Calculated properties

compound; system; functional; remark; result
an O vacancy near the interface of SiO2 on Si0.75Ge0.25(001) strained to Si; 2.0 Å into the amorphous SiO2 from interface 1, total charge 0, reaction: Si-Si + HCl → Si-Cl + H-Si; HSE06 + transition-state theory with a kT/h prefactor; "one path at one site in one model; may include a change elsewhere in the stack; not checked against measurements"; "decadic logarithm of the forward rate constant in 1/s, corrected for zero-point energy, at 125 °C 0.6; decadic logarithm of the forward rate constant in 1/s, corrected for zero-point energy, at 400 °C 5.8; log10 of the reverse-reaction rate per second with zero-point vibrational energy correction, 125 °C -16.3; log10 of the reverse-reaction rate per second with zero-point vibrational energy correction, 400 °C -4.2"
near-interface Si dangling bond with three O back-bonds at SiO2/Si(110); 4.3 Å into the amorphous SiO2 from interface 2, total charge 0, reaction: Si-H + HCl → Si-Cl + H2; HISS + transition-state theory with a kT/h prefactor; "one path at one site in one model; the reactants have a lower arrangement; not checked against measurements"; "decadic logarithm of the forward rate constant in 1/s, corrected for zero-point energy, at 125 °C -1.3; decadic logarithm of the forward rate constant in 1/s, corrected for zero-point energy, at 400 °C 4.7"
an O vacancy near the interface of HfSiO4 on Si(001); 0.7 Å into the amorphous HfSiO4 from interface 2, the lower (001) face of Si against HfSiO4, total charge +1, reaction: H in the O vacancy → the vacancy + H on a nearby anion; HISS + transition-state theory with a kT/h prefactor; "one path at one site in one model; not checked against measurements"; "decadic logarithm of the forward rate constant in 1/s, corrected for zero-point energy, at 125 °C -15.1; decadic logarithm of the forward rate constant in 1/s, corrected for zero-point energy, at 400 °C -3.4; log10 of the reverse-reaction rate per second with zero-point vibrational energy correction, 125 °C 0.5; log10 of the reverse-reaction rate per second with zero-point vibrational energy correction, 400 °C 5.8"
oxygen vacancy near the interface of a HfO2/SiO2 bilayer on (001)-oriented Si0.5Ge0.5 strained to the lattice parameter of Si; 0.3 Å into the Si0.5Ge0.5 from interface 1, the upper (001) face of Si0.5Ge0.5 against SiO2, total charge 0, reaction: Si-Si + H2O → Si-OH + H-Si; r2SCAN+rVV10 + transition-state theory with a kT/h prefactor; "one path at one site in one model; not checked against measurements"; "decadic logarithm of the forward rate constant in 1/s, corrected for zero-point energy, at 125 °C -25.5; decadic logarithm of the forward rate constant in 1/s, corrected for zero-point energy, at 400 °C -9.6; log10 of the reverse-reaction rate per second with zero-point vibrational energy correction, 125 °C -6.5; log10 of the reverse-reaction rate per second with zero-point vibrational energy correction, 400 °C 1.6"
near-interfacial V_O in an amorphous Al2O3/SiO2 bilayer, both layers amorphous; 2.6 Å into the amorphous Al2O3 from interface 1, total charge +2, reaction: H in the O vacancy + H on a nearby anion → the vacancy + H2; r2SCAN + transition-state theory with a kT/h prefactor; "one path at one site in one model; the H2 is bound to the site; not checked against measurements"; "decadic logarithm of the forward rate constant in 1/s, corrected for zero-point energy, at 125 °C 10.1; decadic logarithm of the forward rate constant in 1/s, corrected for zero-point energy, at 400 °C 11.5"
SiO2/Si0.5Ge0.5(001) strained to Si; Si dangling bond (backed by two Si and one Ge, a model of the Pb1 centre) near the interface, 1.0 Å into the Si0.5Ge0.5 from interface 1, total charge 0, reaction: Si• + NH3 → Si-NH2 + H; r2SCAN + transition-state theory with a kT/h prefactor; "one path at one site in one model; the bonds that change differ from those named; the released atom ends up bonded, not free; not checked against measurements"; "decadic logarithm of the forward rate constant in 1/s, corrected for zero-point energy, at 125 °C -5.8; decadic logarithm of the forward rate constant in 1/s, corrected for zero-point energy, at 400 °C 2.1"
Si dangling bond back-bonded to two N and one O near the Si4O5N2/Si(001) interface; 1.9 Å into the amorphous Si4O5N2 from interface 1, total charge 0, reaction: Si-Cl + H2O → Si-OH + HCl; r2SCAN+rVV10 + transition-state theory with a kT/h prefactor; "one path at one site in one model; more than one step, with one saddle converged; not checked against measurements"; "decadic logarithm of the forward rate constant in 1/s, corrected for zero-point energy, at 125 °C -8.5; decadic logarithm of the forward rate constant in 1/s, corrected for zero-point energy, at 400 °C 0.4; log10 of the reverse-reaction rate per second with zero-point vibrational energy correction, 125 °C -14.7; log10 of the reverse-reaction rate per second with zero-point vibrational energy correction, 400 °C -3.2"
an N dangling bond (backed by two Ga and one Al) near the interface of Si3N4 on the polar faces of Al0.25Ga0.75N; 0.9 Å into the Al0.25Ga0.75N from interface 2, the N face, (000-1), of Al0.25Ga0.75N against Si3N4, total charge 0, reaction: N-H + H′2 → N-H′ + HH′; r2SCAN + transition-state theory with a kT/h prefactor; "one path at one site in one model; not checked against measurements"; "decadic logarithm of the forward rate constant in 1/s, corrected for zero-point energy, at 125 °C -12.4; decadic logarithm of the forward rate constant in 1/s, corrected for zero-point energy, at 400 °C -1.8; log10 of the reverse-reaction rate per second with zero-point vibrational energy correction, 125 °C -12.3; log10 of the reverse-reaction rate per second with zero-point vibrational energy correction, 400 °C -1.8"
an N dangling bond (backed by three Ga) near the interface of SiO2 on the polar faces of GaN; 0.9 Å into the GaN from interface 2, the N face, (000-1), of GaN against SiO2, total charge 0, reaction: N-H → bare N + H on a nearby anion; r2SCAN + transition-state theory with a kT/h prefactor; "one path at one site in one model; not checked against measurements"; "decadic logarithm of the forward rate constant in 1/s, corrected for zero-point energy, at 125 °C 0.6; decadic logarithm of the forward rate constant in 1/s, corrected for zero-point energy, at 400 °C 5.8"
an N vacancy near the interface of Si3N4 on Si(001); 0.5 Å into the Si from interface 2, total charge +1, reaction: among the atoms of the N vacancy + H2, a step that breaks Si-Si and H-H and forms Si-H, Si-H and Si-H; HISS + transition-state theory with a kT/h prefactor; "one path at one site in one model; a more direct path may be much lower; not checked against measurements"; "decadic logarithm of the forward rate constant in 1/s, corrected for zero-point energy, at 125 °C 7.8; decadic logarithm of the forward rate constant in 1/s, corrected for zero-point energy, at 400 °C 10.1; log10 of the reverse-reaction rate per second with zero-point vibrational energy correction, 125 °C -7.5; log10 of the reverse-reaction rate per second with zero-point vibrational energy correction, 400 °C 1.1"
three-Ga-backed N dangling-bond trap near the Al2O3-on-GaN(0001) interface; 1.0 Å into the GaN from interface 2, the N face, (000-1), of GaN against Al2O3, total charge 0, reaction: N-H → bare N + H on a nearby anion; RPBE + transition-state theory with a kT/h prefactor; "one path at one site in one model; not checked against measurements"; "decadic logarithm of the forward rate constant in 1/s, corrected for zero-point energy, at 125 °C -5.6; decadic logarithm of the forward rate constant in 1/s, corrected for zero-point energy, at 400 °C 2.2"
Ge dangling bond back-bonded to three Ge atoms near the GeO2/Ge(001) interface; 1.5 Å into the Ge from interface 2, total charge 0, reaction: Ge• + H2O → Ge-OH + H; RPBE + transition-state theory with a kT/h prefactor; "one path at one site in one model; more than one step, with one saddle converged; no saddle lies above both ends; not checked against measurements"; "decadic logarithm of the forward rate constant in 1/s, corrected for zero-point energy, at 125 °C -7.1; decadic logarithm of the forward rate constant in 1/s, corrected for zero-point energy, at 400 °C 1.3"
V_O near the HfO2/GaN(0001) interface; 0.8 Å into the amorphous HfO2 from interface 1, the Ga face, (0001), of GaN against HfO2, total charge +1, reaction: H in the O vacancy → the vacancy + H on a nearby anion; HSE06 + transition-state theory with a kT/h prefactor; "one path at one site in one model; not checked against measurements"; "decadic logarithm of the forward rate constant in 1/s, corrected for zero-point energy, at 125 °C -11.5; decadic logarithm of the forward rate constant in 1/s, corrected for zero-point energy, at 400 °C -1.3"
regular Si-O bond near the interface of SiO2 on Ge(001); 1.8 Å into the amorphous SiO2 from interface 1, total charge 0, reaction: Si-O + H2 → Si-H + H-O; HSE06 + transition-state theory with a kT/h prefactor; "one path at one site in one model; may include a change elsewhere in the stack; not checked against measurements"; "decadic logarithm of the forward rate constant in 1/s, corrected for zero-point energy, at 125 °C -18.0; decadic logarithm of the forward rate constant in 1/s, corrected for zero-point energy, at 400 °C -5.2; log10 of the reverse-reaction rate per second with zero-point vibrational energy correction, 125 °C -1.5; log10 of the reverse-reaction rate per second with zero-point vibrational energy correction, 400 °C 4.6"
regular Hf-O bond near the interface of HfO2 on Si(001); 1.7 Å into the amorphous HfO2 from interface 1, the upper (001) face of Si against HfO2, total charge 0, reaction: Hf-O + NH3 → Hf-NH2 + H-O; HISS + transition-state theory with a kT/h prefactor; "one path at one site in one model; the bonds that change differ from those named; not checked against measurements"; "decadic logarithm of the forward rate constant in 1/s, corrected for zero-point energy, at 125 °C -5.2; decadic logarithm of the forward rate constant in 1/s, corrected for zero-point energy, at 400 °C 2.4; log10 of the reverse-reaction rate per second with zero-point vibrational energy correction, 125 °C 7.9; log10 of the reverse-reaction rate per second with zero-point vibrational energy correction, 400 °C 10.2"
near-interfacial V_O in an amorphous HfO2/SiO2 bilayer, both layers amorphous; 2.0 Å into the amorphous HfO2 from interface 2, total charge +1, reaction: H in the O vacancy → the vacancy + H on a nearby anion; HISS + transition-state theory with a kT/h prefactor; "one path at one site in one model; not checked against measurements"; "decadic logarithm of the forward rate constant in 1/s, corrected for zero-point energy, at 125 °C -31.0; decadic logarithm of the forward rate constant in 1/s, corrected for zero-point energy, at 400 °C -12.8; log10 of the reverse-reaction rate per second with zero-point vibrational energy correction, 125 °C 2.9; log10 of the reverse-reaction rate per second with zero-point vibrational energy correction, 400 °C 7.2"
regular Si-O bond near the Hf0.5Zr0.5O2(100) (orthorhombic)/SiO2 (amorphous) interface; 0.6 Å into the amorphous SiO2 from interface 1, total charge 0, reaction: among the atoms of Si-O + NH3, a step that breaks Hf-O, Hf-O and N-H and forms Hf-O and O-H; r2SCAN+rVV10 + transition-state theory with a kT/h prefactor; "one path at one site in one model; a more direct path may be much lower; not checked against measurements"; "decadic logarithm of the forward rate constant in 1/s, corrected for zero-point energy, at 125 °C -20.7; decadic logarithm of the forward rate constant in 1/s, corrected for zero-point energy, at 400 °C -6.7; log10 of the reverse-reaction rate per second with zero-point vibrational energy correction, 125 °C 10.1; log10 of the reverse-reaction rate per second with zero-point vibrational energy correction, 400 °C 11.5"
N dangling bond (back-bonded to two Si) near the SiO2/Si3N4 interface; 6.6 Å into the amorphous Si3N4 from interface 2, total charge 0, reaction: N-H → bare N + H on a nearby anion; RPBE + transition-state theory with a kT/h prefactor; "one path at one site in one model; not checked against measurements"; "decadic logarithm of the forward rate constant in 1/s, corrected for zero-point energy, at 125 °C -3.8; decadic logarithm of the forward rate constant in 1/s, corrected for zero-point energy, at 400 °C 3.3"
In dangling bond (back-bonded to two As and one O) near the Al2O3/In-terminated InAs(001) interface; 0.7 Å into the InAs from interface 2, the lower cation-terminated (001) face of InAs against Al2O3, total charge 0, reaction: In• + NH3 → In-NH2 + H; HISS + transition-state theory with a kT/h prefactor; "one path at one site in one model; the released atom ends up bonded, not free; more than one step, with one saddle converged; a carrier stays in the bands, so the reacting atoms have another charge; not checked against measurements"; "decadic logarithm of the forward rate constant in 1/s, corrected for zero-point energy, at 125 °C -13.5; decadic logarithm of the forward rate constant in 1/s, corrected for zero-point energy, at 400 °C -2.5; log10 of the reverse-reaction rate per second with zero-point vibrational energy correction, 125 °C 0.6; log10 of the reverse-reaction rate per second with zero-point vibrational energy correction, 400 °C 5.9"
near-interface Ga dangling bond with three As back-bonds at Al2O3/In0.5Ga0.5As(110); 1.2 Å into the In0.5Ga0.5As from interface 1, the upper (110) face of In0.5Ga0.5As against Al2O3, total charge 0, reaction: Ga• + H2O → Ga-OH + H; HSE06 + transition-state theory with a kT/h prefactor; "one path at one site in one model; the released atom ends up bonded, not free; a carrier stays in the bands, so the reacting atoms have another charge; not checked against measurements"; "decadic logarithm of the forward rate constant in 1/s, corrected for zero-point energy, at 125 °C 11.0; decadic logarithm of the forward rate constant in 1/s, corrected for zero-point energy, at 400 °C 12.0; log10 of the reverse-reaction rate per second with zero-point vibrational energy correction, 125 °C -0.1; log10 of the reverse-reaction rate per second with zero-point vibrational energy correction, 400 °C 5.5"
a Ge dangling bond (backed by three Ge) near the interface of HfO2 on Ge(001); 0.6 Å into the Ge from interface 1, the upper (001) face of Ge against HfO2, total charge 0, reaction: Ge-H → H in one of that atom's back bonds; HSE06 + transition-state theory with a kT/h prefactor; "one path at one site in one model; the bonds that change differ from those named; the reactants have a lower arrangement; not checked against measurements"; "decadic logarithm of the forward rate constant in 1/s, corrected for zero-point energy, at 125 °C 8.7; decadic logarithm of the forward rate constant in 1/s, corrected for zero-point energy, at 400 °C 10.7"